Q: What does r2SCAN meta-GGA give for a neutral S vacancy (5-fold site) in Bi2S3 (P-1) (30-atom cell)?
A: The mean outward displacement of first-shell atoms from the defect site is -0.061 angstrom and the maximum atomic displacement in the host lattice is 0.398 angstrom.

Task: estimate the HSE06 hybrid DFT result for the (010) surface of Ta2Nb7 (C2/m) (7.0 Å film).
Answer: D(E) averaged from about 0.2 eV below to about 0.2 eV above E$_F$ 0.916 states/eV per atom

Task: estimate the DFT (PBEsol) result for a free-standing 2D crystal of HfZr$_3$S$_8$ (P2/m, monoclinic) (1 layer) (remark: doubtful).
Answer: electron effective mass 0.48 m₀

Task: estimate the DFT (PBEsol) result for Ru$_2$CoCu (P$\bar{6}$m2, hexagonal).
Answer: D(E) averaged from about 0.4 eV below to about 0.4 eV above E$_F$ 1.117 states/eV per atom, spin polarization near E$_F$ 11.66 % and highest spin magnetic moment among all atomic sites 0.802 μB